Calculations on Ca<sub>2</sub>PdCuSb<sub>2</sub> (No. 187) with DFT (r2SCAN) yield a calculated band gap including spin-orbit coupling of 0.00 eV. Calculations on Bi<sub>25</sub>GaO<sub>39</sub> (No. 1) with hybrid DFT (HSE06) yield a calculated band gap including spin-orbit coupling of 3.15 eV.